DFT results

- Rh(hfac)(CO)2 adsorbed on Rh(211) precovered with 11.2 B per nm², 1.78 nm² cell, hfac: hexafluoroacetylacetonate: rev-vdW-DF2 shortest bond from adsorbate Rh to surface B 2.11 Å, shortest bond from adsorbate Rh to surface Rh 2.65 Å, shortest bond from adsorbate C to surface Rh 1.94 Å, longest Rh-C bond length within the adsorbate 2.09 Å, longest C-O bond length within the adsorbate 1.32 Å, longest Rh-O bond length within the adsorbate 2.18 Å